Simulation summary

reaction AlH(CH3)2* → AlH(CH3)* + CH3* on Al/Ni-terminated NiAl(110) precovered with 3.0 Me-amd per nm², 1.64 nm² cell, Me-amd: N,N'-dimethylacetamidinate; harmonic transition-state theory on RPBE//rev-vdW-DF2 (remark: the barrier may be too high, as the path starts above the reactants' lowest state; the layer rearranges into a higher form than its reference, and a lower one may exist); log10 of the reverse reaction rate per site in s⁻¹ at unit coverages and 300 °C 3.7; base-10 logarithm of the reaction probability per incident gas molecule at 300 °C, if not blocked by the layer -23.8
Ru(CO)4* on CO-precovered Ru(0001), 3.9 CO nm⁻², supercell area of 1.02 nm²; rev-vdW-DF2 (remark: this method missed its lab check on clean surfaces; a ligand is bound by another atom than usual; an adsorbed state may be short-lived; it may split as it lands); adsorption energy relative to that on the clean surface (positive = destabilized) 0.09 eV
InSb (space group F-43m) doped with 9.0×10²⁰ cm⁻³ Bi occupying 6.25% of the Sb sublattice, ordered array of charge-neutral dopants, undoped lattice constants from r2SCAN+rVV10; r2SCAN (remark: not checked against measurements); mean linear strain ε_lin if the fixed-cell constraint were released 0.184 %; ratio of linear lattice strain to dopant concentration, ε/N 2.04 Å3; calculated strain-induced band-gap shift (dopant lattice strain only) -0.034 eV
zinc-blende indium phosphide, O_{P}–N_{P} complex, charge +1, atom: N with 4 In at 2.19 to 2.28 Å, part of the defect; r2SCAN; ground-state q_Bader(N) -1.25 e
the reaction Ir(EtCp)(chd)* + H* → Ir(chd)* + EtCpH* on Ir(211), EtCpH: 1-ethylcyclopentadiene, chd: 1,3-cyclohexadiene; r2SCAN+rVV10//rev-vdW-DF2 (remark: the same calculation in rev-vdW-DF2 missed its lab check; an adsorbate's ring lies on the surface, and has nearly left its metal; close to its periodic image, so may depend on the cell's size; a lower path, on which other bonds change too, may exist; a much lower path may exist; only an estimate, as no saddle converged); transition-state energy relative to the separately adsorbed reactants 2.29 eV
reaction Ni(tmeda)* → Ni(CH3N(CH3)CH2CHN(CH3)CH3)* + H* on Ni/Si-terminated NiSi(010) (axes b < a < c), tmeda: tetramethylethylenediamine; harmonic transition-state theory on optB88-vdW//rev-vdW-DF2 (remark: the same calculation in rev-vdW-DF2 missed its lab check on barriers; the barrier may be too low, as DFT didn't follow the whole path; the barrier may be far too high, as the path may not begin at the reactant's lowest pose); log10 of the forward rate constant in s⁻¹ at 200 °C 3.4; log10 of the forward rate constant in s⁻¹ at 300 °C 5.6; log10 of the forward rate constant in s⁻¹ at 400 °C 7.1; log10 of the reverse reaction rate per site in s⁻¹ at unit coverages and 300 °C 0.7
rutile GeO2 (P42/mnm) containing 2.2×10²¹ cm⁻³ substitutional W on Ge sites (6.25% site fraction), q = 0 dopants in a periodic supercell, undoped-host r2SCAN lattice parameters, site symmetry D2h, scalar-relativistic; LAK on r2SCAN geometries (remark: not checked against measurements; another form is close in energy, and other methods may prefer it); fraction of the conduction band edge state on tungsten 0.9 %; conduction band edge spin splitting (minority minus majority) 0.033 eV
Σ3 (112)[1-10] symmetric tilt grain boundary in L1₂ Al3Sc with Ni at the Al site, areal solute density 0.61 atoms/nm²; r2SCAN; d_min(Ni-Al) 2.51 Å; d_min(Ni-Sc) 2.74 Å; q_Bader(Ni solute) -1.62 e; dilation normal to the GB plane relative to the clean GB -0.04 Å
SiFN(CH3)2* → N(CH3)2* + SiF* on Co/Si-terminated CoSi2(110); harmonic transition-state theory on RPBE//rev-vdW-DF2 (remark: the surface itself rearranges); log10 of the forward rate constant in s⁻¹ at 200 °C 12.6; log10 of the forward rate constant in s⁻¹ at 300 °C 12.8; log10 of the forward rate constant in s⁻¹ at 400 °C 13.0
Si (space group Fd-3m), Au on Si's site at the Frank partial of vacancy type, Burgers vector 1/3⟨111⟩, line along ⟨110⟩, fault plane (111), core structure: 5/7 ring, with every atom fourfold, one defect per 15.4 Å of line; dielectric-dependent r2SCAN hybrid on r2SCAN geometries (remark: the same calculation in r2SCAN missed its lab check); dislocation binding energy with the Fermi level at the middle of the band gap, positive if attractive, defect charge 0 in the bulk and -1 at the dislocation core 2.26 eV
substitutionally Sn-doped MgZnO2 (Pmc21), Sn_Mg on 3.12% of the Mg sites, 6.6×10²⁰ cm⁻³, ordered alloy, neutral dopants in a periodic supercell, undoped r2SCAN lattice parameters, without SOC; r2SCAN (remark: not checked against measurements); calculated energy gap of the pure host crystal 2.659 eV; calculated eigenvalue gap between occupied and empty bands of the doped system on the k-mesh used 1.375 eV
In-Ga-O in the amorphous phase (In:Ga at. ratio 1:5), Ga atom (with a share of the trapped electrons; neighbours O at 1.85, 1.91 and 1.98 Å; nearest metal Ga at 2.44 Å; 4.99 Å from the defect) at interstitial H (charge -1; as a hydroxyl; nearest metals Ga at 2.6 Å, Ga at 2.6 Å, Ga at 2.7 Å, Ga at 2.8 Å and Ga at 3.0 Å); r2SCAN (remark: a learned potential made the glass; metals trap two of the electrons, and in HSE06 such forms are almost never as stable as charge +1; includes a lasting rearrangement of the glass); increase in s-electron count within the atomic sphere relative to the same atom without the defect 0.09
In-Ga-O in the amorphous phase (In:Ga at. ratio 3:1), O atom (bonded to 4 In; 2.51 Å from the defect) at interstitial H (charge -1; as H on metal; nearest metals In at 1.8 Å, In at 1.9 Å, In at 3.0 Å, In at 3.1 Å and In at 3.1 Å); LAK on r2SCAN geometries (remark: such values missed their lab check; a learned potential made the glass; usually not the lowest form at this charge); oxygen-17 quadrupolar coupling C_Q 1.88 MHz
HZO (space group Pc), Ta_{Hf}–Ga_{Hf} complex, polar orthorhombic phase, Hf and Zr in alternate (001) planes, charge +1, spin 1/2, about C1 symmetry, nucleus: O with 1 Ga at 2.02 Å, 1 Zr at 2.35 Å and 1 Hf at 2.37 Å, with the most spin; HSE06 (remark: a lower, rearranged state exists); ¹⁷O HFC principal value Aii (lowest in magnitude) 72.3 MHz; oxygen-17 hyperfine interaction tensor eigenvalue with the middle absolute value 73.5 MHz; largest-magnitude principal value of the ¹⁷O hyperfine tensor -293 MHz; core-polarisation term of the isotropic ¹⁷O HFCC 105 MHz
ferroelectric orthorhombic hafnia, Sc_{Hf}–F_{O} complex, charge +1, spin 1/2, on the O site with 3 Hf at a mean 2.10 Å, about C1 symmetry, nucleus: Hf with 7 O at 2.09 to 2.21 Å, 2.14 Å from the atom with the most spin; PBEsol on HSE06 geometries (remark: a lower, rearranged state exists; the electron may be partly the host's own); Voronoi spin population of the atom -0.010 electrons
the gas-phase oxidative addition Rh(C2H4)(acac) + CH3OH → RhH(C2H4)(CH3O)(acac), acac: acetylacetonate; PW6B95-D3(BJ)//ωB97X-D3(BJ) (remark: the same calculation in ωB97M-V missed its lab check on transition metals' reaction enthalpies); ΔrH(298 K) -26.1 kJ mol⁻¹
B- and P-doped silica glass with B:P:Si = 3:2:14 (simulated as Si28B6P4O75), reaction P-O + HBr → P-Br + H-O of one molecule with one P-O bond, r(P–O) = 1.56 Å, θ(P–O–B) = 110°, one bond selected for low ETS, attacked P CN = 4 (O), leaving O CN = 1 (B) + 1 (P); r2SCAN+rVV10 (remark: the glass is a bond-switching model; other bonds change too; includes a lasting rearrangement of the glass); ZPE correction to the reaction energy (from the gas-phase molecule and pristine glass) 0.15 eV
the gas-phase dissociative electron attachment e⁻ + BMe2(dmae) → BMe2 + dmae⁻, dmae: 2-dimethylaminoethoxo; CCSD(T)//ωB97X-D3(BJ) (remark: not checked against measurements); thermochemical threshold at 0 K 4.26 eV
amorphous indium gallium zinc oxide with an atomic ratio of In:Ga:Zn = 1:3:2, In atom (neighbours O at 2.04, 2.15, 2.18, 2.20, 2.24 and 2.36 Å; nearest metal Ga at 2.92 Å; 3.67 Å from the defect) at an O vacancy (charge +1; the missing O was bonded to 3 Ga; nearest metals Ga at 2.1 Å, Ga at 2.5 Å, Ga at 2.6 Å, Zn at 2.7 Å and Ga at 3.5 Å); r2SCAN (remark: a learned potential made the glass; this form is never the stable one in HSE06); site-projected s spin magnetisation (PAW sphere) 0.002 electrons; α minus β p-electron population in the atom's PAW sphere 0.002 electrons; d contribution to the atomic spin moment inside the PAW sphere 0.001 electrons
beta-Si3N4 (0001) (clean surface), surface Si atom (bonded to 3 N and H; 0.4 Å below the adsorbate-free surface's top heavy atom; one of 3 alike) beside intact adsorbed trisilylamine, adsorbed at an areal density of 0.67/nm²; r2SCAN+rVV10 (remark: the surface is metastable, as it has a lower form; at best metastable, as a reacted form is lower); shortest Si–N bond 1.61 Å; Si-N bond length (max) 1.77 Å; interatomic distance between bonded Si and H atoms 1.65 Å
alpha-quartz SiO2 (space group P3221), C on O's site next to S on O's site, charge +1, spin 1/2, about C1 symmetry, nucleus: O with 2 Si at 1.58 to 1.63 Å, 3.98 Å from the atom with the most spin; HSE06; ¹⁷O HFC principal value Aii (lowest in magnitude) -2.79 MHz; oxygen-17 hyperfine interaction tensor eigenvalue with the middle absolute value -2.87 MHz; largest-magnitude principal value of the ¹⁷O hyperfine tensor -9.21 MHz; core-polarisation term of the isotropic ¹⁷O HFCC 1.54 MHz
reaction Ti(CH3)Cl3* + H* → Ti(CH3)Cl2* + HCl* on the Si/Ti-terminated Ti5Si3(0001) surface; harmonic transition-state theory on r2SCAN+rVV10//rev-vdW-DF2 (remark: the same calculation in rev-vdW-DF2 missed its lab check on barriers; run without spin, with rev-vdW-DF2's change with spin added; the program warned about an electronic state; probably too high; no saddle, and the path may rise further); base-10 logarithm of the per-site forward rate constant in s⁻¹ at 200 °C and unit coverages -23.6; base-10 logarithm of the per-site forward rate constant in s⁻¹ at 300 °C and unit coverages -17.1; base-10 logarithm of the per-site forward rate constant in s⁻¹ at 400 °C and unit coverages -12.6; log10 of the reverse reaction rate per site in s⁻¹ at unit coverages and 300 °C -2.3
Ga-Zn-O in the amorphous phase (Ga:Zn at. ratio 5:1), O atom (bonded to 2 Ga and 1 Zn; 3.97 Å from the defect) at an O vacancy (charge +2; the missing O was bonded to 2 Ga and 2 Zn; nearest metals Ga at 2.2 Å, Ga at 2.4 Å, Zn at 2.5 Å, Zn at 2.8 Å and Ga at 3.4 Å); r2SCAN (remark: such values missed their lab check; a learned potential made the glass); oxygen-17 quadrupolar coupling C_Q 5.16 MHz; EFG asymmetry parameter η 0.72
luzonite Ga3AlAs4 (space group P-43m), interstitial Ru, an ordered alloy; r2SCAN with HSE06 band edges (remark: a lower state may be missing); ZPL energy for electron capture by the +1 charge state 1.00 eV; lattice reorganization energy λ (e⁻ capture, initial q = +1) 0.16 eV; average phonon energy for electron capture in charge state +1 24 meV; lower bound to the Huang-Rhys S factor for electron capture at a centre in charge state +1 6.6; classical barrier for electron capture by multiphonon emission at a center of charge +1 1.09 eV; PL band width W(300 K) for electron capture by the +1 state 0.22 eV